Calculated properties

crystal & space group & system & method & result & expt. \\
\hline
MnTi$_{3}$O$_{8}$ & P2/m & - & r2SCAN+U & mass density 3.88 g/cm³; energy above the convex hull of competing phases 40 meV/atom & - \\
CsKSi2 & I41/acd & - & DD-r2SCANH with spin-orbit coupling & excess of the smallest direct bandgap over the fundamental bandgap at the DD-r2SCANH level 0.17 eV & - \\
Ga$_{2}$Al$_{7}$ & R-3m & - & r²SCAN & energy above the convex hull of competing phases 23 meV/atom; DOS at the Fermi level 0.35 per eV per atom & - \\
Cu14Hg3Si7Se24 & P1 & - & r2SCANh & calculated bandgap energy 0.69 eV & - \\
Hf$_{2}$CBi$_{2}$ & R-3m & - & vdW-DF-cx & magnetic moment 0.00 μB per atom & - \\
osmium digermanide (OsGe$_{2}$) & C2/m & (20-1) surface & r2SCAN+rVV10 & surface energy σ 1.48 J m⁻² & - \\
AgCuInGaS$_{4}$ & I-4 & - & r2SCAN+rVV10 & shear modulus 23 GPa; Young's modulus of elasticity 63 GPa & - \\
Ti$_{2}$V$_{4}$Ge$_{3}$C$_{4}$ & P-6m2 & - & r²SCAN & cell volume per atom 11.8 Å³ per atom & - \\
InGaAs$_{2}$ & Pmc2$_{1}$ & - & r²SCAN & cell volume per atom 25.5 Å³ per atom & - \\
Ni12O13 & C2/m & - & r2SCAN+U+rVV10 & bulk modulus 205 GPa & - \\
CsNa3Li12Ge4O16 & I4/m & - & r²SCAN & enthalpy of formation -2.08 eV per atom & - \\
β′-YMg$_{7}$ & - & no spin & r²SCAN & cell volume per atom 23.7 Å³ per atom & - \\
In$_{5}$Ga$_{2}$AlAs$_{8}$ & I-4m2 & - & the study of doping limits (r2SCAN, against HSE06's band edges) & Fermi-level limit for hole doping, measured upward from the top of the valence band -0.46 eV; E$_{C}$ − E$_{F}$ at the n-type doping limit -0.91 eV & - \\
La$_{2}$Mg$_{17}$O$_{20}$ & Cmcm & - & r2SCAN+U & enthalpy of formation -3.10 eV per atom & - \\
AgMgPS4 & Pc & - & r2SCAN+rVV10 & enthalpy of formation -0.66 eV per atom & - \\
Ca4Y4Mn3SnNb4O24 & P1 & - & r²SCAN & largest local moment 4.15 Bohr magnetons; saturation magnetization 0.00 T; magnetic energy difference ΔE = E$_{other}$ − E$_{FM}$ (lowest-energy other order) -7 meV per magnetic atom & - \\
Cu$_{3}$PTe$_{4}$ & I-42m & (111) surface & r2SCAN+rVV10 & surface energy σ 0.49 J m⁻² & - \\
Sr$_{21}$Sm$_{2}$O$_{24}$ & P2/m & - & r²SCAN & enthalpy of formation -3.04 eV per atom & - \\
KHf$_{3}$N$_{4}$ & P6$_{3}$mc & no spin & r²SCAN & cell volume per atom 13.4 Å³ per atom & - \\
CdSnO2(OH)2 & C2/m & - & r²SCAN & cell volume per atom 11.2 Å³ per atom & - \\
Tl$_{4}$RhRu$_{3}$O$_{14}$ & Pmna & - & r²SCAN & mass density 9.05 g/cm³; energy above the convex hull of competing phases -14 meV/atom; atomisation energy per atom 4.31 eV per atom; DOS at the Fermi level 0.27 per eV per atom & - \\
HfMnRh$_{2}$ & Fm-3m & (111) surface & r²SCAN & surface energy σ 2.36 J m⁻² & - \\
TaNiP & Pnma & (013) surface, no spin & GGA-PBEsol & surface energy σ 2.17 J m⁻² & - \\
manganese distannide (MnSn$_{2}$) & I4/mcm & - & r²SCAN & mass density 7.65 g/cm³; energy above the convex hull of competing phases 48 meV/atom; atomisation energy per atom 3.21 eV per atom; DOS at the Fermi level 0.36 per eV per atom & - \\
Sc2Os & Pnma & - & r²SCAN & magnetic moment 0.00 μB per atom & - \\
InGa4N5 & I-4 & (120) surface & r²SCAN & ionization potential 5.74 eV & - \\
Al4RhF15 & R-3 & - & HSE06 & calculated bandgap energy 4.53 eV & - \\
B4As4S7 & P-1 & - & r2SCAN+rVV10 & cell volume per atom 20.1 Å³ per atom & - \\
Zn3V2O8 & Cmce & (110) surface & r²SCAN & surface energy σ 0.78 J m⁻² & - \\
MgWO4 & Cmcm & - & r2SCAN+U & enthalpy of formation -2.54 eV per atom & MgWO4 (P2/c): formation enthalpy -2.647 eV/atom (298 K) \\
SnTe3 & R-3m & (10-14) surface & r²SCAN & surface energy σ 0.11 J m⁻² & - \\
Ga2Ti2O7 & P21/c & - & HSE06 & calculated minimum direct band gap 5.07 eV; calculated band gap in the presence of spin-orbit coupling 5.03 eV & - \\